First-principles data

At the r²SCAN level, H on O's site in a stack of amorphous HfO<sub>2</sub> between TiN(001) electrodes (1.8 Å from the outermost atomic plane of the electrode at interface 1, coordinated by 2 Hf and 1 Ti, 8.6×10¹³ cm⁻²) (remark: one site in one model; only its sign was checked against measurements) shows a shift in electron barrier height (positive if the EWF increases) of -0.09 eV.